{"formula": "SrZrN2", "sg": "R-3m", "case": "+3.6% biaxial strain in the (0001) plane", "xc": "DFT-PBEsol", "volume [Å³ per atom]": 15.0}
{"formula": "tetragonal Mg3O5Zn2", "sg": "I4/mmm, tetragonal", "case": "P = 3 GPa", "xc": "DFT-PBEsol", "remark": "without LO-TO splitting", "highest zone-center phonon frequency [cm⁻¹]": 619}
{"formula": "Ti4Zn3", "sg": "P6/mmm", "xc": "r2SCAN+D3(BJ)", "density of states within about 0.2 eV of the Fermi level [states/eV per atom]": 1.139}
{"formula": "monoclinic AuCl2K", "sg": "C2/m, monoclinic", "xc": "DFT-PBEsol", "lattice constant a [Å]": 8.587, "lattice constant b [Å]": 4.957, "lattice constant c [Å]": 7.628, "density [g/cm³]": 3.387, "mean distance to the nearest neighbour [Å]": 2.474, "mean distance from Cl to its nearest neighbour [Å]": 2.253}